Q: What does r2SCAN+rVV10 give for Cmcm TiSi2(001) on P63/mmc Ta2GaC(0001)?
A: The work of separation is 4.60 J/m², the shortest distance across is 2.57 Å and the contact potential is -0.56 eV.

Task: estimate the r2SCAN+rVV10 with HSE06 band edges result for Ba₂In₂O₅(100) with a ThSe(100) overlayer (remark: this method failed a lab check: a barrier's change between two metals on one substrate).
Answer: electron barrier 1.65 eV and hole barrier 0.53 eV